{"compound": "silicon carbide", "space_group": "F-43m", "system": "in uniaxial strain normal to (111), lateral lattice held", "method": "DFT (r2SCAN)", "d(Si–C) of the most stretched bond at tensile strain ε = 0% [Å]": 1.886, "d(Si–C) of the most stretched bond at tensile strain ε = 1.2% [Å]": 1.903, "d(Si–C) of the most stretched bond at tensile strain ε = 3% [Å]": 1.932, "d(Si–C) of the most stretched bond at tensile strain ε = 6% [Å]": 1.987, "d(Si–C) of the most stretched bond at tensile strain ε = 9% [Å]": 2.051, "d(Si–C) of the most stretched bond at tensile strain ε = 12% [Å]": 2.128}